Ga4Er2Ba6O15 in No. 13; r2SCAN shifted to the HSE06 gap; long-wavelength index of refraction: 1.87; ion-clamped dielectric constant: 3.49; n at 589 nm: 1.90; optical birefringence (λ → ∞): 0.026; birefringence Δn at 589 nm: 0.027; V-number: 43
Chinese purple (CuBaSi2O6) in No. 142; r2SCAN shifted to the HSE06 gap; long-wavelength index of refraction: 1.66; ion-clamped dielectric constant: 2.77; n at 589 nm: 1.68; optical birefringence (λ → ∞): 0.037; birefringence Δn at 589 nm: 0.045; V-number: 48
PbCaSr in No. 62; r2SCAN shifted to the HSE06 gap+SOC; long-wavelength index of refraction: 3.93; ion-clamped dielectric constant: 15.5; n at 589 nm: 3.64; optical birefringence (λ → ∞): 0.057; birefringence Δn at 589 nm: 0.345; direct optical absorption onset E_onset at 1 μm⁻¹: 0.74 eV
orthorhombic CuSrO2; r2SCAN shifted to the HSE06 gap; long-wavelength index of refraction: 2.15; ion-clamped dielectric constant: 4.64; n at 589 nm: 2.30; optical birefringence (λ → ∞): 0.794; birefringence Δn at 589 nm: 1.062; direct optical absorption onset E_onset at 1 μm⁻¹: 3.49 eV
C18H15N3O4 in No. 2; r2SCAN+rVV10 shifted to the HSE06 gap; long-wavelength index of refraction: 1.83; ion-clamped dielectric constant: 3.34; n at 589 nm: 1.89; optical birefringence (λ → ∞): 0.517; birefringence Δn at 589 nm: 0.606; V-number: 15
Sr2GeO4 in No. 14; r2SCAN shifted to the HSE06 gap; long-wavelength index of refraction: 1.77; ion-clamped dielectric constant: 3.12; n at 589 nm: 1.79; optical birefringence (λ → ∞): 0.027; birefringence Δn at 589 nm: 0.028; V-number: 51
CoLiRb2F6 in No. 71; r2SCAN+U shifted to the HSE06 gap; long-wavelength index of refraction: 1.54; ion-clamped dielectric constant: 2.37; n at 589 nm: 1.56; V-number: 40; direct optical absorption onset E_onset at 1 μm⁻¹: 4.27 eV; calculated energy difference ΔE (absorption onset minus band gap): 0.21 eV
NaHoWO8Se in No. 82; r2SCAN shifted to the HSE06 gap; long-wavelength index of refraction: 1.91; ion-clamped dielectric constant: 3.65; n at 589 nm: 1.94; optical birefringence (λ → ∞): 0.008; birefringence Δn at 589 nm: 0.007; V-number: 42
Ag2BaCl8 in No. 97; r2SCAN+rVV10 shifted to the HSE06 gap; long-wavelength index of refraction: 2.21; ion-clamped dielectric constant: 4.88; n at 589 nm: 2.75; optical birefringence (λ → ∞): 0.275; birefringence Δn at 589 nm: 0.827; direct optical absorption onset E_onset at 1 μm⁻¹: 1.91 eV
ordered In0.5Al0.5Cl2 in No. 62; r2SCAN+rVV10 shifted to the HSE06 gap; long-wavelength index of refraction: 1.81; ion-clamped dielectric constant: 3.29; n at 589 nm: 1.86; optical birefringence (λ → ∞): 0.032; birefringence Δn at 589 nm: 0.033; V-number: 26
Sr2Cu(HSeO3)2(SeO3)2 in P-1; r2SCAN shifted to the HSE06 gap; long-wavelength index of refraction: 1.75; ion-clamped dielectric constant: 3.07; n at 589 nm: 1.78; optical birefringence (λ → ∞): 0.138; birefringence Δn at 589 nm: 0.154; V-number: 42
AuKRbI in No. 160; r2SCAN+rVV10 shifted to the HSE06 gap; long-wavelength index of refraction: 1.94; ion-clamped dielectric constant: 3.75; n at 589 nm: 2.06; optical birefringence (λ → ∞): 0.005; birefringence Δn at 589 nm: 0.018; V-number: 9.6
Na2K2P2S6 in No. 12; r2SCAN+rVV10 shifted to the HSE06 gap; long-wavelength index of refraction: 1.97; ion-clamped dielectric constant: 3.89; n at 589 nm: 2.04; optical birefringence (λ → ∞): 0.123; birefringence Δn at 589 nm: 0.136; V-number: 22
HoCsSiS4 in No. 19; r2SCAN+rVV10 shifted to the HSE06 gap; long-wavelength index of refraction: 2.14; ion-clamped dielectric constant: 4.58; n at 589 nm: 2.21; optical birefringence (λ → ∞): 0.063; birefringence Δn at 589 nm: 0.076; V-number: 22
PtFeSbO6 in No. 163; r2SCAN+U shifted to the HSE06 gap; long-wavelength index of refraction: 2.38; ion-clamped dielectric constant: 5.66; n at 589 nm: 2.53; optical birefringence (λ → ∞): 0.146; birefringence Δn at 589 nm: 0.153; direct optical absorption onset E_onset at 1 μm⁻¹: 2.77 eV
Ca8N4S in No. 216; r2SCAN shifted to the HSE06 gap; long-wavelength index of refraction: 2.67; ion-clamped dielectric constant: 7.11; n at 589 nm: 1.24; direct optical absorption onset E_onset at 1 μm⁻¹: 1.32 eV; calculated energy difference ΔE (absorption onset minus band gap): 0.00 eV; direct optical absorption onset E_onset at 10 μm⁻¹: 1.37 eV
C14H18CdO12S2 in P-1; r2SCAN+rVV10 shifted to the HSE06 gap; long-wavelength index of refraction: 1.77; ion-clamped dielectric constant: 3.12; n at 589 nm: 1.81; optical birefringence (λ → ∞): 0.351; birefringence Δn at 589 nm: 0.402; V-number: 24
Pu3Na4AsS8 in No. 166; r2SCAN shifted to the HSE06 gap; long-wavelength index of refraction: 2.47; ion-clamped dielectric constant: 6.11; n at 589 nm: 2.75; optical birefringence (λ → ∞): 0.333; birefringence Δn at 589 nm: 0.556; direct optical absorption onset E_onset at 1 μm⁻¹: 2.28 eV
CaSnP2O8 in No. 147; r2SCAN shifted to the HSE06 gap; long-wavelength index of refraction: 1.69; ion-clamped dielectric constant: 2.86; n at 589 nm: 1.71; optical birefringence (λ → ∞): 0.047; birefringence Δn at 589 nm: 0.051; V-number: 62
InNa2RbBr6 in No. 146; r2SCAN+rVV10 shifted to the HSE06 gap; long-wavelength index of refraction: 1.77; ion-clamped dielectric constant: 3.13; n at 589 nm: 1.81; optical birefringence (λ → ∞): 0.002; birefringence Δn at 589 nm: 0.002; V-number: 24
Na2GeS3 in No. 14; r2SCAN shifted to the HSE06 gap; long-wavelength index of refraction: 2.06; ion-clamped dielectric constant: 4.25; n at 589 nm: 2.14; optical birefringence (λ → ∞): 0.050; birefringence Δn at 589 nm: 0.051; V-number: 17
GeSF2 in No. 52; r2SCAN+rVV10 shifted to the HSE06 gap; long-wavelength index of refraction: 1.80; ion-clamped dielectric constant: 3.23; n at 589 nm: 1.83; optical birefringence (λ → ∞): 0.138; birefringence Δn at 589 nm: 0.157; V-number: 29
VO2 in No. 130; r2SCAN+U shifted to the HSE06 gap; long-wavelength index of refraction: 2.38; ion-clamped dielectric constant: 5.65; n at 589 nm: 2.54; optical birefringence (λ → ∞): 0.316; birefringence Δn at 589 nm: 0.408; direct optical absorption onset E_onset at 1 μm⁻¹: 2.57 eV; vs measured: VO2 (P21/c): refractive index = 2.76 (at 3400 nm), electronic permittivity = 9.7
Na6PoO6 in R-3; r2SCAN shifted to the HSE06 gap; long-wavelength index of refraction: 1.78; ion-clamped dielectric constant: 3.15; n at 589 nm: 1.85; optical birefringence (λ → ∞): 0.046; birefringence Δn at 589 nm: 0.055; V-number: 12
PaCsN2 in No. 166; r2SCAN shifted to the HSE06 gap; long-wavelength index of refraction: 2.45; ion-clamped dielectric constant: 6.00; n at 589 nm: 2.60; optical birefringence (λ → ∞): 0.238; birefringence Δn at 589 nm: 0.273; direct optical absorption onset E_onset at 1 μm⁻¹: 2.80 eV
GaNaCl2F2 in No. 63; r2SCAN shifted to the HSE06 gap; long-wavelength index of refraction: 1.56; ion-clamped dielectric constant: 2.43; n at 589 nm: 1.58; optical birefringence (λ → ∞): 0.118; birefringence Δn at 589 nm: 0.126; V-number: 52
PbSO4 in Pnma; r2SCAN shifted to the HSE06 gap+SOC; long-wavelength index of refraction: 1.85; ion-clamped dielectric constant: 3.42; n at 589 nm: 1.88; optical birefringence (λ → ∞): 0.008; birefringence Δn at 589 nm: 0.009; V-number: 35; vs measured: refractive index = 1.88 (anglesite, at 589 nm, birefringent), size of the birefringence = 0.017 (anglesite, at 589 nm, gamma minus alpha)
SnSmCsS3 in No. 11; r2SCAN+rVV10 shifted to the HSE06 gap; long-wavelength index of refraction: 2.41; ion-clamped dielectric constant: 5.83; n at 589 nm: 2.62; optical birefringence (λ → ∞): 0.344; birefringence Δn at 589 nm: 0.664; direct optical absorption onset E_onset at 1 μm⁻¹: 1.85 eV
KMn(CN)3 in P21/c; r2SCAN shifted to the HSE06 gap; long-wavelength index of refraction: 1.95; ion-clamped dielectric constant: 3.80; n at 589 nm: 2.44; optical birefringence (λ → ∞): 0.091; birefringence Δn at 589 nm: 0.315; direct optical absorption onset E_onset at 1 μm⁻¹: 2.14 eV
UCaKCl6 in No. 163; r2SCAN+U shifted to the HSE06 gap; long-wavelength index of refraction: 1.65; ion-clamped dielectric constant: 2.72; n at 589 nm: 1.68; optical birefringence (λ → ∞): 0.027; birefringence Δn at 589 nm: 0.032; V-number: 24
CaNa2P2O7 in No. 2; r2SCAN shifted to the HSE06 gap; long-wavelength index of refraction: 1.55; ion-clamped dielectric constant: 2.40; n at 589 nm: 1.56; optical birefringence (λ → ∞): 0.011; birefringence Δn at 589 nm: 0.012; V-number: 77
CaK2GeCl6 in No. 146; r2SCAN+rVV10 shifted to the HSE06 gap; long-wavelength index of refraction: 1.79; ion-clamped dielectric constant: 3.20; n at 589 nm: 1.83; optical birefringence (λ → ∞): 0.019; birefringence Δn at 589 nm: 0.020; V-number: 25